Calculated properties

We ran DFT (r2SCAN) on Y2FeOs3 (R-3m) and found that its highest magnetic moment on any atom is 2.77 μB, its saturation magnetisation μ_0M_s is 0.26 T, its modulus of the electron spin polarization P(E<sub>F</sub>) is 34 % and its ferromagnetic stabilization energy relative to the lowest competing magnetic order is 63 meV per magnetic atom. When CsMnBr<sub>4</sub> (cesium manganese bromide) (C222<sub>1</sub>, no. 20) is calculated with r2SCAN+U (remark: the magnetic order is undecided), the highest magnetic moment on any atom is 4.01 μB, the saturation magnetisation μ_0M_s is 0.18 T and the ferromagnetic stabilization energy relative to the lowest competing magnetic order is 0.0 meV per magnetic atom. We ran DFT (r2SCAN) on TaNbCo<sub>4</sub>In<sub>2</sub> intermetallic (R-3m, no. 166) and found that its highest magnetic moment on any atom is 1.24 μB, its saturation magnetisation μ_0M_s is 0.40 T, its modulus of the electron spin polarization P(E<sub>F</sub>) is 98 % and its ferromagnetic stabilization energy relative to the lowest competing magnetic order is 97 meV per magnetic atom. When KCaMoF<sub>5</sub> (potassium calcium molybdenum fluoride) (Pmmm, no. 47) is calculated with r2SCAN+U, the highest magnetic moment on any atom is 2.09 μB, the saturation magnetisation μ_0M_s is 0.00 T and the ferromagnetic stabilization energy relative to the lowest competing magnetic order is -54 meV per magnetic atom. We ran r2SCAN+U on NaFePt2O6 (P21/m) and found that its highest magnetic moment on any atom is 3.99 μB, its saturation magnetisation μ_0M_s is 0.00 T and its ferromagnetic stabilization energy relative to the lowest competing magnetic order is -2 meV per magnetic atom. We ran DFT (r2SCAN) on cubic perovskite AgNiF<sub>3</sub> (Pm-3m, no. 221) and found that its highest magnetic moment on any atom is 1.67 μB, its saturation magnetisation μ_0M_s is 0.00 T and its ferromagnetic stabilization energy relative to the lowest competing magnetic order is -125 meV per magnetic atom. When Ca2Cr5O10 (C2/m) is calculated with r2SCAN+U (remark: the magnetic order is undecided), the highest magnetic moment on any atom is 2.39 μB, the saturation magnetisation μ_0M_s is 0.46 T, the modulus of the electron spin polarization P(E<sub>F</sub>) is 100 % and the ferromagnetic stabilization energy relative to the lowest competing magnetic order is -6 meV per magnetic atom. We ran DFT (r2SCAN) on Ti<sub>2</sub>Pt intermetallic (I4/mcm, no. 140) and found that its highest magnetic moment on any atom is 0.79 μB, its saturation magnetisation μ_0M_s is 0.00 T, its modulus of the electron spin polarization P(E<sub>F</sub>) is 0.0 % and its ferromagnetic stabilization energy relative to the lowest competing magnetic order is -53 meV per magnetic atom. We ran r2SCAN+U on MnTcO<sub>3</sub> (manganese technetium oxide) (R-3, no. 148) and found that its highest magnetic moment on any atom is 4.06 μB, its saturation magnetisation μ_0M_s is 0.41 T and its ferromagnetic stabilization energy relative to the lowest competing magnetic order is -173.7 meV per magnetic atom. We ran hybrid DFT (HSE06) on Al2CrMoO6 (R3) and found that its highest magnetic moment on any atom is 2.32 μB and its saturation magnetisation μ_0M_s is 0.00 T. When NbTc<sub>2</sub>Ga intermetallic (Fm-3m, no. 225) is calculated with DFT (r2SCAN) (remark: the magnetic order is undecided), the highest magnetic moment on any atom is 0.41 μB, the saturation magnetisation μ_0M_s is 0.16 T, the modulus of the electron spin polarization P(E<sub>F</sub>) is 7 % and the ferromagnetic stabilization energy relative to the lowest competing magnetic order is 4 meV per magnetic atom. When Na<sub>2</sub>V<sub>3</sub>O<sub>6</sub> (sodium vanadium oxide) (Cm, no. 8) is calculated with DFT (r2SCAN), the highest magnetic moment on any atom is 1.31 μB, the saturation magnetisation μ_0M_s is 0.47 T and the ferromagnetic stabilization energy relative to the lowest competing magnetic order is 0.0 meV per magnetic atom.